Calculated properties

At the DFT (PBEsol) level, Nb3WO8 (space group C2/m) shows a minimum distance from O to its nearest neighbors of 1.964 Å and a longest center-to-vertex distance in the O coordination polyhedron of 2.076 Å.

At the DFT (PBEsol) level, a nanosheet of HAlO<sub>2</sub> (+1.2% uniaxial strain in its plane, at right angles to a shortest lattice vector) (remark: doubtful) shows a minimum distance from O to its nearest neighbors of 0.975 Å.

According to DFT (PBEsol), Bi4PO4I (space group C2/m) has a minimum distance from O to its nearest neighbors of 2.215 Å and a longest center-to-vertex distance in the O coordination polyhedron of 2.415 Å.

At the DFT (r2SCAN) level, monoclinic ordered Mg<sub>0.4</sub>Zn<sub>0.6</sub>O (space group #8) shows a minimum distance from O to its nearest neighbors of 1.957 Å and a longest center-to-vertex distance in the O coordination polyhedron of 1.986 Å.

According to DFT (PBE), monoclinic WSnAl<sub>2</sub>O<sub>8</sub> (space group #8) has a minimum distance from O to its nearest neighbors of 1.720 Å and a longest center-to-vertex distance in the O coordination polyhedron of 2.148 Å.

At the DFT (PBE) level, monoclinic Ta<sub>2</sub>LuScO<sub>8</sub> (space group #3) shows a minimum distance from O to its nearest neighbors of 1.904 Å and a longest center-to-vertex distance in the O coordination polyhedron of 2.299 Å.

According to DFT (PBE), monoclinic AuAlSb₄O₁₂ (space group No. 10) has a minimum distance from O to its nearest neighbors of 1.972 Å and a longest center-to-vertex distance in the O coordination polyhedron of 2.249 Å.

At the PBE+D3(BJ) level, orthorhombic Cu<sub>3</sub>AuO<sub>8</sub> (space group #38) (at 8 GPa) (remark: doubtful) shows a minimum distance from O to its nearest neighbors of 1.873 Å and a longest center-to-vertex distance in the O coordination polyhedron of 2.035 Å.